- clean 2×1-reconstructed Si(001) surface, band of the scissor of SiH2 bonded to Cl and Ge (one mode per cell) at the reacting site after the step SiH3Cl(g) → SiH2Cl* + H* (at the two atoms of one dimer (bare Si and bare Ge)), 2.4 nm² cell: DFT-PBEsol (remark: the product may have lower forms) harmonic wavenumber 878 cm-1
- V_O near the SiO₂/Si(001) interface, model 3, 0.9 Å into the Si from interface 1, total charge 0, reaction: Si-Si + H2 → Si-H + H-Si: HISS + transition-state theory with a kT/h prefactor (remark: one path at one site in one model; not checked against measurements) log10 of the zero-point-corrected forward rate per second (at 125 °C) -6.8, log10 of the zero-point-corrected forward rate per second (at 400 °C) 1.5, log10 of the zero-point-corrected reverse rate per second (at 125 °C) -15.4, log10 of the zero-point-corrected reverse rate per second (at 400 °C) -3.6
- α-cristobalite SiO2(101) with 4.9 single silanols per nm², reaction O-Co(C5H5)* + MeOH → O-Co(OMe)* + CpH (co-reactant's ligand exchange; following O-H* + CoCp2 → O-Co(C5H5)* + CpH; the grafted Co is bonded to one O and one OH of the surface), 1.63 nm² cell: r²SCAN+rVV10 (remark: this method missed its lab check on barriers; a spin crossing wasn't calculated; the reference surface isn't in its lowest form; the reference surface relaxed to a lower form) transition-state energy (relative to the separated reactants) 0.02 eV, reverse barrier (from the adsorbed products) 0.65 eV
- H interstitial near the nitrided SiO₂/4H-SiC interface on the polar (0001) and (000-1) faces, 4.7 Å into the 4H-SiC from interface 2, the C face, (000-1), of 4H-SiC against nitrided SiO2, bonded to 1 C at charge +1, bonded to 4 Si at charge -1: HISS (remark: one site in one model; shallow levels aren't counted; its depth differs with its charge) stable charge with the Fermi level at the VBM of 4H-SiC 1 e, stable charge with the Fermi level at the CBM of 4H-SiC -1 e
- aqueous cleavage of the Ge-O bond of Ge(GeH3)3-OGeH3 (a cluster model of germanium's native oxide) by F⁻, 3 further explicit waters, etchant at 1 mol/L, associative path: ωB97M-V/C-PCM//B3LYP-D4 (remark: this method missed its lab check; rough, as its top isn't a saddle) Gibbs energy barrier at 25 °C (largest rise from the reactants or any minimum reached first) 84.1 kJ/mol, log10 of the Eyring rate per bond in s⁻¹ (25 °C, 1 mol/L of etchant) -1.9
- solid Li2Pb2(OtBu)6, molecular crystal, space group P21/c, 2 formula units per primitive cell: rev-vdW-DF2 mean Pb-O bond length 2.249 Å, mean Li-O bond length 1.988 Å, mean bridged Li-Li distance 2.630 Å, shortest intermolecular C-H contact 2.82 Å, shortest intermolecular H-H contact 2.30 Å, shortest intermolecular C-C contact 3.73 Å
- H₂O* on Al/Co-terminated CoAl(110) precovered with 13.2 O*/nm², 0.91 nm² cell: rev-vdW-DF2 (remark: the surface itself rearranges; the layer rearranges into a higher form than its reference, and a lower one may exist; may include a further rebuilding of the surface) net Bader charge on the adsorbate -0.05 e, work function change on adsorption -0.27 eV, highest harmonic wavenumber of the adsorbate 3003 cm-1
- bare β-Si₃N₄ (0001) surface, C atom (bonded to 3 H and Al, and to Si of the surface) of intact adsorbed AlMe2(OiPr), coverage 0.67 per nm²: HSE06 ΔSCF on r²SCAN+rVV10 geometries (remark: its lab check passed, but had no case like this; the surface is metastable, as it has a lower form; at best metastable, as a reacted form is lower) core-level C 1s binding energy (from the vacuum level of the adsorbate-free surface, calibrated to one measured line) 291.18 eV